DFT results

Task: estimate the PET-OMat-S (machine-learned potential) result for the indium aluminum nitride In2AlN3 [Cmc2_1].
Answer: E_f -0.42 eV atom⁻¹

Q: What does r2SCAN give for a (100)-oriented surface of cobalt palladium nickel silicide CoPdNiSi6 [Imm2] (slab thickness = 3.8 Å)?
A: The work function Φ is 4.60 eV.